DFT results

formula	space group	theory	result
Sc6Ru5Si	Cmmm	r2SCAN	unscreened plasma energy of free electrons 4.46 eV; least unscreened plasma energy over polarisations 3.86 eV; lowest plasmon 13.01 eV; sunlight absorbed by an opaque piece 43 %; daylight through a 10 nm film 31 %; width of hyperbolic range 0.00 eV
SrCa3Hf4O12	Pm	r2SCAN	energy above hull 8 meV/atom; cohesive energy 7.02 eV/atom; density 7.14 g/cm³; formation energy with spin-orbit coupling -3.643 eV/atom
La3Zn2Sn	P-3m1	r2SCAN	electrons per atom (filled shells, Sn 5s) 1.4; band centre from the Fermi level (filled shells, Sn 5s) -7.24 eV; electrons per atom (filled shells, Sn 5p) 2.9; band centre from the Fermi level (filled shells, Sn 5p) -1.83 eV
C5H5CuN4	Pca2_1	r²SCAN+rVV10	electron mass (along c) 4.7 m_e; electron mass (along a) 45 m_e; electron mass (along b) 50 m_e
Y5Al2Bi	I4/mcm	r2SCAN	interband ε2 (3 eV) 12; interband ε2 (5 eV) 7.3
ordered Mg0.25Zn0.75Cu	P4/mmm	r2SCAN	nearest neighbours (Cu–Zn) 2.52 Å; nearest neighbours (Mg–Cu) 2.62 Å
Sr2Rh3AgSb4	P-4m2	r2SCAN	wavelength (dip in reflectance) 420 nm; reflectance (dip in reflectance) 25 %
Rb2LiCmBr6	Fm-3m	HSE06	calculated band gap 5.32 eV
SrPd9Ge3	C2/m	r2SCAN	reflectance (450 nm) 52 %; reflectance (550 nm) 58 %; reflectance (633 nm) 61 %; reflectance (650 nm) 61 %
ScCrNbO6	P-31c	r²SCAN+U	shear modulus 46.9 GPa; Young's modulus 130 GPa; Poisson ratio 0.38; density 4.76 g/cm³; hydrostatic bulk modulus 178 GPa; universal anisotropy index 7.8
K2BiAuCl6	P1	r²SCAN shifted to the HSE06 gap + SOC	onset of direct absorption at 1 per μm 3.55 eV; calculated onset above band gap 0.13 eV; onset of direct absorption at 10 per μm 3.58 eV; direct absorption at 589 nm 0.00 per μm; efficiency of an ideal solar cell 0.5 μm thick by direct absorption 1.0 %
NiMn2I6	C2/m	r²SCAN+U+rVV10	hole mass within layers 1.1 m_e; hole density of states mass 2.6 m_e; effective density of valence states at 300 K 1e+20 per cm³; distance to the next valence band of its spin 0.00 eV; distance to the valence top of the other spin 0.37 eV
ZnCoO3	P-1	r²SCAN + SOC	magnetic anisotropy constant 0.52 MJ/m³; magnetic anisotropy energy 0.15 meV per magnetic atom
SrY4Al5	P4/mmm	r2SCAN	shear modulus 33.5 GPa; Young's modulus 83.7 GPa; Poisson ratio 0.25; density 3.89 g/cm³; hydrostatic bulk modulus 55.9 GPa; universal anisotropy index 3.6
La3Ti2N6	I4/mmm	r2SCAN	electrons per atom (filled shells, La 5d) 1.3; band centre from the Fermi level (filled shells, La 5d) -2.33 eV; electrons per atom (filled shells, La 4f) 0.2; band centre from the Fermi level (filled shells, La 4f) -1.49 eV; electrons per atom (filled shells, Ti 3d) 2.2; band centre from the Fermi level (filled shells, Ti 3d) -2.57 eV
C2H2Cu3I2N3	P2/c	r²SCAN+rVV10	calculated least direct gap 2.65 eV; calculated band gap with spin-orbit coupling 2.49 eV
Mn2SnO4 (manganese orthostannate)	Pbam	HSE06	calculated band gap 1.97 eV
CuCrO4 (copper(II) chromate)	C2/c	HSE06	calculated band gap 2.82 eV
Mg2Ag	P-62m	r2SCAN	interband ε2 (3 eV) 4.1; interband ε2 (5 eV) 1.3
Ba4SbS2	Cmcm	r²SCAN+rVV10	nearest neighbours (Ba–S) 3.08 Å; nearest neighbours (Ba–Sb) 3.47 Å
Ag2Au3Sn	Cmmm	r2SCAN	electrons per atom (filled shells, Sn 5p) 2.9; band centre from the Fermi level (filled shells, Sn 5p) -4.03 eV
SrAg2InS4	I-42m	r2SCAN	energy of formation -0.91 eV per atom
Fr2PdS2	Immm	r²SCAN+rVV10	distance to the next valence band 0.58 eV
filled skutterudite NdPt4Ge12	-	r2SCAN	electrons per atom (filled shells, Ge 4p) 2.6; band centre from the Fermi level (filled shells, Ge 4p) -3.28 eV